With PBEsol, we obtain for SnSi2O6 in C222 (remark: doubtful: the cell and its end members may not have kept one structure) a mixing enthalpy with respect to P6422 SiO2 and P6422 SnO2 of 1.502 meV/atom.